Calculated properties

Crystal, Case, Theory, Remark, Result
the gas-phase ligand exchange Pt(CH3)3Cp + SiH2Cl2 → Pt(CH3)2CpCl + SiH2ClCH3, -, PW6B95-D3(BJ)//ωB97X-D3(BJ), not checked against measurements, reaction enthalpy at 298 K 14.2 kJ/mol
low-density a-InGaZnO4 (ρ = 5.53 g/cm³), "O atom (neighbours Ga at 1.89 Å (which has 4 O), Zn at 1.95 Å (4 O), In at 2.18 Å (5 O), Zn at 2.21 Å (4 O); 2.48 Å from the defect) at an O vacancy holding one H (charge +1; as H on metal; the missing O was bonded to 1 Ga and 2 Zn; nearest metals Zn at 2.1 Å, Ga at 2.2 Å, Zn at 2.5 Å, Zn at 3.3 Å and Ga at 3.8 Å)", HSE06 on r2SCAN geometries, such values missed their lab check; a learned potential made the glass; includes a lasting rearrangement of the glass, quadrupole coupling C_Q of ¹⁷O 2.82 MHz; field-gradient asymmetry η 0.82
adsorbate-free Ru(0001), "band of the in-plane vibration of H bonded to three Ru (2 modes per cell) at the reacting site before the step Br* + H* → HBr (earlier: HBr dissociates at a bond to H), 1.0 nm² per periodic cell", DFT-PBEsol, not checked against measurements, "infrared intensity (per cell, field normal to the surface) 0.0 km/mol"
O interstitial in a TiN(001)/amorphous HfO2/TiN(001) stack with 5.2 additional O per nm², "2.3 Å into the electrode, measured from interface 1, 8.6×10¹³/cm²", DFT-r2SCAN, one site in one model; the defect moves or rebonds away from this site, "length of the O atom's shortest bond, to Ti 2.08 Å; Bader charge of the O atom -1.41 e"